Calculated properties

ordered Ba0.5Sr0.5O in P-6m2, hexagonal, (11-20) slab, 9.1-Å-thick slab / PBEsol / ionization potential 2.17 eV